We ran r2SCAN on the (001) surface of LaNi2In [Pmma] (no spin) and found that its surface energy is 0.66 J/m².
When the (110) surface of AlCa₆SbO₂ [Fm3̄m] is calculated with r2SCAN, the surface energy is 0.87 J/m².
When the (110) surface of rhenium phosphide ReP₂ [Pnnm] is calculated with r2SCAN, the surface energy is 1.00 J/m².
We ran r²SCAN+rVV10 on the (001) surface of Ce₂N₂Te [I4/mmm] and found that its surface energy is 0.84 J/m².
When the (331) surface of Ba2PtAu [Fm-3m] is calculated with r2SCAN, the surface energy is 0.55 J/m².
When the (001) surface of intermetallic SrLu₄Rh₅ [P4/mmm] (different surface termination) is calculated with PBE, the surface energy is 1.24 J/m².
We ran r2SCAN on the (111) surface of actinium rhodium boride AcRh₂B₂ [Fddd] and found that its surface energy is 1.23 J/m².
We ran r²SCAN+rVV10 on the (001) surface of platinum silver phosphide Pt₅AgP [P4/mmm] and found that its surface energy is 1.56 J/m².